Relaxed structures from a DFT study of atomic I adsorbed on Si-terminated Mo5Si3(110)

They can include metastable forms and reference structures, such as a clean host or a free molecule. Learned potentials proposed many of the starting structures, and made any amorphous part.

A slab (IMo30Si24), relaxed in rev-vdW-DF2 with the first 21 atoms held:
55
Lattice="10.0396 0 0 -0.743 10.012 0 0 0 22.5" pbc="T T F"
Si 9.141 0.834 6
Si 7.344 2.503 6
Si 5.547 4.172 6
Si 3.75 5.84 6
Si 1.953 7.509 6
Si 0.156 9.178 6
Mo 6.842 0.161 7.01
Mo 1.4 1.508 7.01
Mo 3.248 3.498 7.01
Mo 7.846 4.845 7.01
Mo -0.346 6.835 7.01
Mo 4.251 8.183 7.01
Si 4.121 0.834 7.129
Si 0.527 4.172 7.129
Si 6.973 7.509 7.129
Mo 8.93 2.409 8.058
Mo 5.758 2.597 8.058
Mo 5.335 5.746 8.058
Mo 2.164 5.935 8.058
Mo 1.741 9.083 8.058
Mo 8.61 9.272 8.058
Mo 5.01 0.009 9.443
Si 0.775 0.829 9.379
Si 7.462 0.828 9.392
Mo 3.236 1.656 9.41
Mo 1.409 3.353 9.427
Si 3.879 4.172 9.379
Si 7.215 4.171 9.379
Mo -0.355 4.99 9.427
Mo 7.858 6.687 9.41
Si 0.28 7.514 9.379
Si 3.632 7.516 9.392
Mo 6.084 8.334 9.443
Mo 8.936 2.415 10.719
Mo 5.76 2.561 10.742
Mo 5.334 5.782 10.742
Mo 2.157 5.928 10.719
Mo 1.778 9.084 10.742
Mo 8.573 9.271 10.742
Mo 1.405 1.514 11.725
Mo 3.242 3.493 11.725
Mo 7.851 4.85 11.725
Mo -0.351 6.829 11.725
Si 4.067 0.885 11.78
Si 0.527 4.172 11.841
Si 7.027 7.458 11.78
Mo 6.847 0.165 11.869
Mo 4.246 8.178 11.869
Si 5.547 4.171 12.741
Si 0.156 9.177 12.741
Si 9.178 0.861 12.775
Si 7.369 2.541 12.775
Si 3.725 5.802 12.775
Si 1.917 7.481 12.775
I 5.176 9.178 14.328
